Computed values

[ωB97X-D3(BJ)] the gas-phase silylation NbF5 + SiH4 → Nb(SiH3)F4 + HF: d(Nb–Si) of the new bond in the first product = 2.61 Å, Mayer bond order between the newly bonded Nb and Si atoms in the first product = 0.98, q_Nb (Hirshfeld, product 1) = 0.95 e, r(H–F) for the bond formed in the second product = 0.93 Å, MBO of the newly formed H–F bond in product 2 = 0.97
[ωB97X-D3(BJ)] gaseous Nb(SiH3)F4⁻, doublet, anion of: tetrafluoro(silyl)niobium: niobium–silicon distance = 2.603 Å, min. Nb-F distance (centre to ligand) = 1.891 Å, longest Nb–F distance from the central atom to a ligand = 1.983 Å, min ∠F-Nb-F = 89 °, θ_max(F–Nb–F) = 175 °, smallest fluorine–niobium–silicon angle = 92 °
[ωB97X-D3(BJ)] gaseous Nb(SiH3)Cl4⁻, doublet, anion of: tetrachloro(silyl)niobium: niobium–silicon distance = 2.577 Å, min. Nb-Cl distance (centre to ligand) = 2.321 Å, longest Nb–Cl distance from the central atom to a ligand = 2.403 Å, min ∠Cl-Nb-Cl = 91 °, θ_max(Cl–Nb–Cl) = 174 °, smallest chlorine–niobium–silicon angle = 84 °